{"formula": "Dy6 Si2 Tl1", "sg": "Immm, orthorhombic", "xc": "DFT-r2SCAN", "mass per unit volume [g/cm³]": 8.72, "energy relative to competing phases [meV per atom]": 16, "density of states at the Fermi level [per eV per atom]": 0.59}
{"formula": "L21 Pd2HfIn", "xc": "DFT (LDA)", "mass per unit volume [g/cm³]": 12.56, "energy relative to competing phases [meV per atom]": -15, "density of states at the Fermi level [per eV per atom]": 0.57}
{"formula": "Dy2ZrS5", "sg": "Pnma", "xc": "DFT-r2SCAN", "mass per unit volume [g/cm³]": 5.90, "energy relative to competing phases [meV per atom]": -10}
{"formula": "K1 La1 O2", "sg": "R-3m, rhombohedral", "xc": "r²SCAN+rVV10", "mass per unit volume [g/cm³]": 4.76, "energy relative to competing phases [meV per atom]": -115, "cohesive energy Ec [eV/atom]": 5.61, "lab value": "density = 4.68 g/cm³ (α-NaFeO2 type, powder, directly measured, not X-ray density)"}
{"formula": "wurtzite-stannite copper cadmium germanium sulfide", "xc": "r²SCAN+D4", "mass per unit volume [g/cm³]": 4.68, "energy relative to competing phases [meV per atom]": -3, "lab value": "density = 4.6 g/cm³ (orthorhombic, from X-ray cell)"}
{"formula": "Li2Ca2Ta3O10", "sg": "I4/mmm", "xc": "DFT-r2SCAN", "mass per unit volume [g/cm³]": 6.48, "energy relative to competing phases [meV per atom]": 58, "cohesive energy Ec [eV/atom]": 6.54, "density of states at the Fermi level [per eV per atom]": 0.15}
{"formula": "Ga2 Hg5 S8", "sg": "I-4m2, tetragonal", "xc": "r²SCAN+rVV10", "mass per unit volume [g/cm³]": 6.49, "energy relative to competing phases [meV per atom]": 39, "cohesive energy Ec [eV/atom]": 2.70}
{"formula": "ordered CuGa0.5Al0.5Se0.5S1.5", "sg": "P1, triclinic", "xc": "DFT-r2SCAN", "mass per unit volume [g/cm³]": 4.31, "energy relative to competing phases [meV per atom]": 17, "cohesive energy Ec [eV/atom]": 3.99}